With PBE, we obtain for W2Ge in Ibam, #72 a heat of formation of 0.3 eV atom⁻¹.